| formula | symmetry | system | theory | remark | result |
|---|---|---|---|---|---|
| rhombohedral LaAlO3 | R-3c | Mg on Al's site, in its lowest form at each charge | DD-r2SCAN | rough, as the host's stress is far from linear; not checked against measurements | pressure coefficient of the energy separation from the VBM up to the (+1/0) level -6 meV/GPa; pressure coefficient of the (+1/0) transition level relative to the conduction band, as depth below the CBM -2 meV/GPa |
| alpha-quartz SiO2 | P3221 | F on O's site next to F on O's site, in its lowest form at each charge | HSE06 | the pair may not be bound; energies and stresses disagree on it; its two charges lie on unlike sites or axes; not checked against measurements | pressure coefficient of the energy separation from the VBM up to the (0/-2) level -66 meV/GPa; pressure coefficient of the (0/-2) transition level relative to the conduction band, as depth below the CBM 171 meV/GPa |